{"formula": "AlN(0001) with 0.75 ML NH2 + 0.25 ML NH3 on the surface Al atoms", "case": "reaction BuPO3H2 → PC4H10O3* + H* (BuPO3H2 = butylphosphonic acid), cell footprint 1.00 nm², gas pressure set to 10 Pa", "xc": "transition-state theory on HSE06-D3(BJ)//r2SCAN+rVV10", "remark": "r2SCAN+rVV10 missed its lab check on sticking probabilities; no saddle was found; the polar slab has an unscreened field; the product can fall back, so it assumes a further step that takes 1 s", "log₁₀ of the net reaction rate per surface site (s⁻¹) at 150 °C, side reactions ignored": 2.2, "log₁₀ of the net reaction rate per surface site (s⁻¹) at 250 °C, side reactions ignored": -1.2, "log₁₀ of the net reaction rate per surface site (s⁻¹) at 350 °C, side reactions ignored": -3.6, "log₁₀ of the net reaction rate per surface site (s⁻¹) at 450 °C, side reactions ignored": -5.2}
{"formula": "bare amorphous InGaZnO4", "case": "N atom (bonded to 2 C and Ta, and to Zn of the surface) of intact adsorbed Ta(NMe2)5, coverage 0.86 per nm²", "xc": "HSE06 ΔSCF on r2SCAN+rVV10 geometries", "remark": "not checked against measurements; one small patch, and a learned potential made the glass; partly dissociated, with a bond stretched by over 18%; at best metastable, as a reacted form is lower; a bond of the surface opens", "core-level N 1s binding-energy shift (relative to N bonded to 2 C and Ta in gaseous Ta(NMe2)5, 1.44, 1.45 and 2.03 Å from its heavy neighbours) [eV]": 0.98}
{"formula": "amorphous In-Zn-O with In:Zn = 1:1", "case": "In atom (neighbours O at 2.13, 2.16, 2.27 and 2.28 Å; H at 1.79 Å; nearest metal Zn at 3.11 Å; 1.79 Å from the defect) at an O vacancy holding one H (charge +1; as H on metal; the missing O was bonded to 2 In and 1 Zn; nearest metals In at 2.0 Å, Zn at 2.1 Å, In at 2.2 Å, In at 3.1 Å and Zn at 3.7 Å)", "xc": "LAK ΔSCF on r2SCAN geometries", "remark": "not checked against measurements; a learned potential made the glass; without the cell's charged background, about 0.2 eV higher per unit of positive charge", "XPS chemical shift ΔE_b of the In 3d level relative to its mean in the defect-free film [eV]": 0.65}
{"formula": "orthorhombic NbNiB2", "sg": "#62", "case": "r2SCAN-relaxed structure, b < a < c", "xc": "r2SCAN with spin–orbit coupling + Boltzmann transport with a constant mean free path", "remark": "the same calculation in r2SCAN missed its lab check; so anisotropic that a polycrystal's value can lie far from the mean", "Hall carrier concentration n_H at 295 K (from the magnitude of the mean R_H) [×10²² cm⁻³]": 4.12, "μ_H(295 K) per nm of mean free path [cm² V⁻¹ s⁻¹]": 0.669}
{"formula": "an isolated pair of neutral N and Hf atoms", "case": "lowest electronic state found, relative to the separate atoms", "xc": "scalar-relativistic PBE0", "remark": "not checked against measurements", "two-body interaction energy at 0.2 Å separation [eV]": 8006.8, "two-body interaction energy at 0.25 Å separation [eV]": 4871.3, "two-body interaction energy at 0.3 Å separation [eV]": 3167.1, "two-body interaction energy at 0.35 Å separation [eV]": 2127.3, "two-body interaction energy at 0.4 Å separation [eV]": 1464.5, "two-body interaction energy at 0.45 Å separation [eV]": 1035.8}
{"formula": "Lu- and Ta-codoped o-HfO2 (Pca2₁), Lu at 12.5% and Ta at 12.5% of the cation sublattice", "case": "zero external stress, one Hf24Lu4Ta4O64 SQS supercell, one domain, index 1 for the long axis and 3 for the polar axis, pointing along P relative to fluorite", "xc": "PBEsol", "remark": "not checked against measurements", "piezoelectric coefficient e33 [C/m²]": -1.34, "piezoelectric coefficient e31 [C/m²]": -1.70, "piezoelectric coefficient e32 [C/m²]": -1.40, "piezoelectric coefficient e15 [C/m²]": -0.26, "piezoelectric coefficient e24 [C/m²]": 0.72}
{"formula": "aminated monoclinic HfO2(001), with 3.8 bridging NH2 and 3.8 bridging OH per nm²", "case": "band of the O-H stretch of hydrogen-bonded OH bonded to two Hf (4 modes per cell), 1.1 nm² supercell", "xc": "PBEsol", "mean internuclear distance r of the bonds taking part in the stretch [Å]": 1.020}
{"formula": "a 5-layer stack of MoS2 in AbA BcB CaC BcB CaC stacking", "case": "sites lettered from the bottom, anions in capitals", "xc": "LDA", "remark": "not checked against measurements", "change in average atomic-site electrostatic potential from layer 1 to layer 2 (numbered from the bottom up) [mV]": -68.8, "change in average atomic-site electrostatic potential from layer 2 to layer 3 (numbered from the bottom up) [mV]": -80.4, "change in average atomic-site electrostatic potential from layer 3 to layer 4 (numbered from the bottom up) [mV]": 78.7, "change in average atomic-site electrostatic potential from layer 4 to layer 5 (numbered from the bottom up) [mV]": -95.0}
{"formula": "amorphous In-Ga-Zn oxide (In:Ga:Zn = 2:2:1)", "case": "Zn atom (bonded to 5 O at 1.99 to 2.14 Å), defect-free, quenched sample 5", "xc": "r2SCAN", "remark": "such values missed their lab check; a learned potential made the glass", "zinc-67 quadrupolar coupling C_Q [MHz]": -11.7, "asymmetry parameter η of the electric field gradient tensor": 0.54}
{"formula": "amorphous In-Zn-O with In:Zn = 5:1", "case": "In atom (bonded to 5 O; 3.15 Å from the defect) at an O vacancy holding one H (charge -1; as H on metal; the missing O was bonded to 3 In; nearest metals In at 1.9 Å, In at 2.0 Å, In at 2.4 Å, In at 2.7 Å and Zn at 4.0 Å)", "xc": "HSE06 on r2SCAN geometries", "remark": "such values missed their lab check, which had only other elements; a learned potential made the glass; the structure isn't a minimum in HSE06; it may ionize in a larger cell; metals trap two of the electrons, and in HSE06 such forms are almost never as stable as charge +1", "nuclear quadrupole interaction constant C_Q(¹¹⁵In) [MHz]": 334}
{"formula": "Dy2O3", "sg": "Ia-3", "case": "interstitial Al", "xc": "r2SCAN", "net atomic charge of Al from Bader analysis, defect charge state +3 [e]": 2.54}
{"formula": "HfSiO4", "sg": "I41/amd", "case": "vacancy of Hf, charge -3, spin 1/2, about Cs symmetry, nucleus: Hf with 8 O at 1.96 to 2.36 Å, 2.35 Å from the atom with the most spin", "xc": "DD-PBE0 on HSE06 geometries", "remark": "this charge is never the stable one", "net unpaired spin inside the atomic Voronoi polyhedron [electrons]": -0.008}
{"formula": "amorphous In-Zn-O with In:Zn = 1:3", "case": "O atom (bonded to 1 In and 4 Zn; 3.57 Å from the defect) at an O vacancy (charge 0; the missing O was bonded to 2 In and 2 Zn; nearest metals Zn at 1.6 Å, Zn at 1.8 Å, In at 1.9 Å, In at 2.8 Å and Zn at 2.9 Å)", "xc": "LAK on r2SCAN geometries", "remark": "such values missed their lab check; a learned potential made the glass", "¹⁷O quadrupolar coupling constant C_Q [MHz]": -1.23}
{"formula": "single carbon atom on the (0001) face of titanium", "xc": "PBEsol", "remark": "the adatom is metastable, as it's lower once it enters or rearranges the surface; the program warned about an electronic state", "distance to the closest Ti atom at the energetically most favorable site [Å]": 1.96, "height h at the preferred adsorption site, above the top atom of the clean surface [Å]": 0.32, "unsigned Hirshfeld spin moment of the adatom in its ground-state adsorption site [Bohr magnetons]": 0.00}
{"formula": "dissociation of adsorbed CH3NCH2CH2N into adsorbed CH2NCH2CH2N and H on the Al/Ni-terminated NiAl(110) surface", "xc": "r2SCAN+rVV10//rev-vdW-DF2", "remark": "the same calculation in rev-vdW-DF2 missed its lab check", "energy barrier for the surface reaction from the adsorbed initial state [eV]": 1.17}
{"formula": "orthorhombic TiCuSi", "sg": "#62", "case": "r2SCAN-relaxed structure, b < a < c", "xc": "HSE06", "average carrier speed at the Fermi level [×10⁵ m/s]": 3.62}
{"formula": "Cl/β-Si3N4(10-10) (13.6 adatoms per nm² on the initially bare surface)", "case": "reaction 1/2 Cl2(g) → Cl(surface), surface unit cell of 1.32 nm²", "xc": "HSE06//r2SCAN+rVV10", "remark": "not checked against measurements; a rebuilt layer, which a real surface needn't reach", "cumulative average reaction energy up to this coverage, starting from zero [eV]": -0.75, "mean reaction energy between 9.1 nm⁻² and this coverage [eV]": 0.74}
{"formula": "amorphous In-Zn-O with In:Zn = 1:2", "case": "O atom (bonded to 3 In and 1 Zn; 3.39 Å from the defect) at an O vacancy holding two H (charge 0; as two H on metals; the missing O was bonded to 4 In; nearest metals In at 2.3 Å, In at 2.6 Å, In at 2.6 Å, In at 2.8 Å and Zn at 3.0 Å)", "xc": "HSE06 on r2SCAN geometries", "remark": "such values missed their lab check; a learned potential made the glass", "¹⁷O quadrupolar coupling constant C_Q [MHz]": 2.47}
{"formula": "(11-20) surface of α-AlF3", "case": "reaction Al(acac)* + F* + Sn(acac)2(g) → Al(acac)2* + SnF(acac)(g) at a top Al atom (originally bonded to 5 F), surface unit cell of 1.39 nm²", "xc": "rev-vdW-DF2//r2SCAN+rVV10", "remark": "not checked against measurements; a state may be metastable", "reaction energy of the ligand uptake step [eV]": -0.46}
{"formula": "elementary step AlH(CH3)2I(ads) + Cu(ads) → Al(CH3)2I(ads) + CuH(ads) on θ-CuAl2(001) with Al termination", "xc": "harmonic transition-state theory on RPBE//rev-vdW-DF2", "remark": "only an estimate, as no saddle converged", "log10 of the reverse reaction rate per site in s⁻¹ at unit coverages and 300 °C": 2.1}
{"formula": "amorphous In2O3", "case": "O atom (bonded to 3 In; 3.81 Å from the defect) (the lower in coupling of 2 such) at interstitial H (charge -1; as a hydroxyl; nearest metals In at 2.6 Å, In at 2.7 Å, In at 2.8 Å, In at 2.8 Å and In at 3.1 Å)", "xc": "HSE06 on r2SCAN geometries", "remark": "such values missed their lab check; a learned potential made the glass; it may ionize in a larger cell; metals trap two of the electrons, and in HSE06 such forms are almost never as stable as charge +1; includes a lasting rearrangement of the glass", "¹⁷O quadrupolar coupling constant C_Q [MHz]": 3.57}
{"formula": "surface-bound SiCl on silicon-terminated tetragonal MoSi2(112)", "xc": "RPBE//rev-vdW-DF2", "remark": "the same calculation in rev-vdW-DF2 missed its lab check; the surface itself rearranges", "formation energy referenced to gas-phase SiH4, HCl and H2 [eV]": -0.62}
{"formula": "tetragonal CsAgCl3", "sg": "#139", "case": "structure optimized with r2SCAN", "xc": "r2SCAN + Boltzmann transport with a constant relaxation time", "remark": "this method missed its lab check on Hall coefficients for a constant mean free path; without dispersion, so weakly bound layers or chains may lie too far apart; the mean Hall coefficient's sign depends on the scattering that is assumed; so anisotropic that a polycrystal's value can lie far from the mean", "ordinary R_H (B ∥ a, B → 0, 295 K) [×10⁻¹⁰ m³/C]": 27.2, "low-field ordinary R_H (295 K, H ∥ c) [×10⁻¹⁰ m³/C]": -30.4, "orientation-averaged normal Hall coefficient at 295 K (low field, negative for n-type conduction) [×10⁻¹⁰ m³/C]": 8.00}
{"formula": "amorphous oxide with a metal composition of In:Ga:Zn = 1:1:2", "case": "In atom (neighbours O at 2.08, 2.11, 2.14, 2.15 and 2.23 Å; nearest metal Zn at 3.06 Å; 4.76 Å from the defect) at an O vacancy (charge +1; the missing O was bonded to 2 In, 1 Ga and 1 Zn; nearest metals Ga at 1.9 Å, In at 2.1 Å, Zn at 2.5 Å, In at 2.7 Å and Ga at 3.0 Å)", "xc": "LAK on r2SCAN geometries", "remark": "a learned potential made the glass; this form is never the stable one in HSE06", "s contribution to the local spin moment in the PAW sphere [electrons]": 0.004, "p contribution to the atom's net spin in its projector augmented-wave (PAW) sphere [electrons]": 0.004, "l = 2 spin population in the atom's PAW augmentation sphere [electrons]": 0.001}
{"formula": "gaseous MoO2MeCl⁻", "case": "doublet, anion of: chloro(methyl)dioxomolybdenum", "xc": "ωB97X-D3(BJ)", "net Hirshfeld charge on the Mo atom [e]": 0.64, "partial charge per O atom (Hirshfeld) [e]": -0.49, "net Hirshfeld charge on the Me ligand [e]": -0.28, "net Hirshfeld charge on the Cl atom [e]": -0.38, "Hirshfeld spin density on Mo": 0.81, "unpaired spin population on each oxygen from Hirshfeld analysis": 0.03}
{"formula": "a shorted capacitor of polar (Pca21) Hf0.5Zr0.5O2 (111) between Ru(0001) electrodes", "case": "6 cation planes thick, ordered alloy, hcp Ru strained to fit the film, abrupt single-domain model, polarization counted from cubic fluorite, with 1/2 O removed and 1/2 F added for each outermost cation at its top interface, polarized toward the top interface", "xc": "TASK on r2SCAN+rVV10 geometries", "remark": "the same calculation in HSE06 missed its lab check", "n-type SBH (polarization away from the interface) [eV]": 2.14, "φ_Bn at the interface where P points from the film into the electrode [eV]": 2.26, "hole injection barrier at the electrode from which the polarization points away [eV]": 3.15, "φ_Bp at the interface where P points from the film into the electrode [eV]": 3.03}
{"formula": "aqueous [Fe(NH2O)(H2O)5]²⁺", "case": "octahedral, sextet, ligand bound by 1 O on N; ligand, in any protonation state: hydroxylamine", "xc": "B3LYP-D4/C-PCM with no outer waters", "remark": "a ligand is largely a radical, so the oxidation state is only formal", "bond length from Fe to the ligand's O on N [Å]": 2.105, "shortest iron–water bond length [Å]": 2.129, "d_max(Fe–OH2) [Å]": 2.153}
{"formula": "gas-phase reaction SnMe3Ph → SnMe3 + Ph", "xc": "CCSD(T)//PBE0-D3(BJ)", "remark": "not checked against measurements", "bond dissociation enthalpy at 298 K [kJ/mol]": 338.2}
{"formula": "self-trapped holes (a peroxide at charge +2) in amorphous Ga-Zn oxide (Ga:Zn = 5:1)", "case": "on atoms within a few Å of an O site at the top of the valence band, originally bonded to Ga at 1.75 Å, Ga at 1.79 Å", "xc": "DD-PBE0", "remark": "a learned potential made the glass; not checked against measurements, and a related check on crystals missed; a single hole may be bound too weakly; one site in one model", "double donor level (+/2+) below E_c [eV]": 2.87, "donor level (0/+) below E_c [eV]": 3.20, "double donor level (+/2+) above E_v [eV]": 1.77, "donor level (0/+) above E_v [eV]": 1.45}
{"formula": "formation of HiPr-amd* and CH3O* from iPr-amd* and CH3OH* on the Co(0001) facet", "case": "HiPr-amd: N,N'-diisopropylacetamidine, iPr-amd: N,N'-diisopropylacetamidinate", "xc": "rev-vdW-DF2", "remark": "this method missed its lab check", "E_a relative to separately adsorbed reactants [eV]": 0.39}
{"formula": "the gas-phase protolysis Pt(CH3)2(cod) + HCl → Pt(CH3)(cod)Cl + CH4", "case": "cod: 1,5-cyclooctadiene", "xc": "r2SCAN-D4//ωB97X-D3(BJ)", "remark": "the same calculation in ωB97M-V missed its lab check on activation energies", "enthalpy of activation at 298 K (singlet pathway, from separated reactants) [kJ/mol]": 29.7}
{"formula": "gaseous YCp2(nPr)", "xc": "PBE0-D3(BJ)", "dipole moment of the molecule, μ [D]": 0.61, "highest occupied molecular orbital (HOMO) energy [eV]": -5.65, "theoretical frontier orbital energy gap [eV]": 4.60, "ZPE correction to the electronic energy [kJ/mol]": 679.7, "standard molar entropy S°_m(298 K) [J/(mol K)]": 513, "calculated harmonic wavenumber of the strongest IR absorption band [1/cm]": 791}